Within HSE06 hybrid DFT, the SnGe4S2Se3(11-20) surface [R3m, #160] (d_slab = 7.8 Å) (remark: doubtful: the cells may differ in a second way, such as a distortion that only some of them made, so their differences needn't come from the stated change) is found to have an EA of 3.8 eV. Within TM, Zr6V5BiC2 [Cm, #8] (two dopants in close proximity) (remark: doubtful: the cells may differ in a second way, such as a distortion that only some of them made, so their differences needn't come from the stated change) is found to have a mean density of states in a window of roughly ±0.4 eV centred on EF of 1.044 states/eV per atom. Within GGA-PBEsol, Zr7SnNb2C4N6 [Cm, #8] (intermediate pair) (remark: doubtful: the reference from which the result counts may be unsound) is found to have a pair interaction energy (negative = attractive) of -0.129 eV. W2Si3C5 [Imm2] was studied in OFR2 (remark: doubtful: it includes the strain energy of another functional's geometry), where its formation energy per atom equals 0.3 eV per atom.